{"compound": "SiGe", "space_group": "P-6m2", "method": "PBEsol", "volume per atom [Å^3/atom]": 21.4}
{"compound": "Pt3Au2", "space_group": "P-3m1", "method": "PET-OMAD-S (machine-learned potential)", "volume per atom [Å^3/atom]": 15.8}